Calculated properties

migration of the H atom deeper into Pd at its (100) surface, 1.6 H/nm², most stable subsurface site at depth ≤ 2.15 Å → most stable site at depth 2.15–4.3 Å, no tunneling correction by BEEF-vdW + harmonic transition-state theory on rescaled rev-vdW-DF2 geometries and vibrations -> log₁₀(k/s⁻¹) at 200 °C 11.0, log₁₀(k/s⁻¹) at 300 °C 11.3, log₁₀(k/s⁻¹) at 400 °C 11.6
Cl out-diffusion at the Al-terminated θ-CuAl2(001) surface, 1.4 Cl nm⁻², initial state: lowest-energy site 2.15–4.3 Å deep, final state: lowest-energy site ≤ 2.15 Å deep by BEEF-vdW + harmonic transition-state theory on rescaled rev-vdW-DF2 geometries and vibrations (remark: not checked against measurements; metastable, as a structure with a displaced host atom lies lower) -> log₁₀(k/s⁻¹) at 200 °C 6.5, log₁₀(k/s⁻¹) at 300 °C 7.6, log₁₀(k/s⁻¹) at 400 °C 8.3
vitreous ZrSiO4, reaction Zr-O + H2O → Zr-OH + H-O of one molecule with one Zr-O bond, one typical reaction site, bond length 2.23 Å, first shell of the attacked Zr: 7 O, of the leaving O: 4 Zr at 97°, 109° and 140° to the bond by transition-state theory on r2SCAN+rVV10 (remark: not checked against measurements; a learned potential made the glass; other bonds change too; the search is unsure in glasses with a metal; includes the molecule's move from another atom, where it may react more easily; rough, as the saddle's unstable mode wasn't resolved; the attacked bond doesn't fully break; no tunnelling or back reaction) -> log₁₀ k (k in s⁻¹, from the reactant complex, 400 °C) -0.1, log₁₀ k (k in s⁻¹, from the reactant complex, 900 °C) 5.2
outward H diffusion at Cu(111), the most weakly bound atom of an adsorbed layer of 15.8 H atoms/nm² (8 per cell), with the others left on the surface, from its most stable site 2.15 to 4.3 Å deep to that up to 2.15 Å deep, no tunneling by r2SCAN+rVV10 + harmonic transition-state theory on rescaled rev-vdW-DF2 geometries and vibrations (remark: not checked against measurements; the saddle leads to a state with another adatom moved) -> log₁₀(k/s⁻¹) at 200 °C 10.4, log₁₀(k/s⁻¹) at 300 °C 10.9, log₁₀(k/s⁻¹) at 400 °C 11.2
outward C diffusion at Mo(110), 1.8 C nm⁻², initial state: lowest-energy site 2.15–4.3 Å deep, final state: lowest-energy site ≤ 2.15 Å deep by r2SCAN+rVV10 + harmonic transition-state theory on rescaled rev-vdW-DF2 geometries and vibrations -> log₁₀(k/s⁻¹) at 200 °C -3.5, log₁₀(k/s⁻¹) at 300 °C -0.6, log₁₀(k/s⁻¹) at 400 °C 1.4
outward diffusion of N at the Al-terminated Al3Ta(110) surface, 1.4 N atoms/nm², from its most stable site up to 2.15 Å deep to that on the surface by r2SCAN+rVV10 + harmonic transition-state theory on rescaled rev-vdW-DF2 geometries and vibrations (remark: not checked against measurements; a lower route may have been missed) -> log₁₀(k/s⁻¹) at 200 °C 4.0, log₁₀(k/s⁻¹) at 300 °C 5.5, log₁₀(k/s⁻¹) at 400 °C 6.6
vitreous Al2SiO5, reaction Si-O + H2O → Si-OH + H-O of one molecule with one Si-O bond, for cleavage of an individual 1.57 Å Si–O bond chosen for a low-lying transition state, target Si bearing 4 O, departing O shared by 1 Si and 1 Al, bridging angle 147° by transition-state theory on r2SCAN+rVV10 (remark: not checked against measurements; a learned potential made the glass; other bonds change too; may be several orders of magnitude too high; the search is unsure in glasses with a metal; includes the molecule's move from another atom, where it may react more easily; the attacked bond doesn't fully break; no tunnelling or back reaction) -> log₁₀ k (k in s⁻¹, from the reactant complex, 25 °C) 1.8
vitreous Si2N2O, reaction Si-O + HBr → Si-Br + H-O of one molecule with one Si-O bond, scission of one 1.62 Å bond chosen for its low-lying transition state, with 2 O and 2 N around the attacked silicon and 2 Si subtending 120° at the leaving oxygen by transition-state theory on r2SCAN+rVV10 (remark: not checked against measurements; a learned potential made the glass; may be several orders of magnitude too high; rough, as the saddle's unstable mode wasn't resolved; the attacked bond doesn't fully break; a higher saddle may lie on the way; no tunnelling or back reaction) -> log₁₀ k (k in s⁻¹, from the reactant complex, 25 °C) 5.4, log₁₀ k_eff (effective rate per bond in s⁻¹, equilibrium with 1 bar gas, 25 °C) -10.7